First-principles data

FeAl2F9 (P-3m1) was studied in rev-vdW-DF2+U, where its maximum atom-resolved spin moment equals 4.458 Bohr magnetons. Within r2SCAN+rVV10, a sheet of V2Cl3Br3 is found to have a maximum atom-resolved spin moment of 1.821 Bohr magnetons.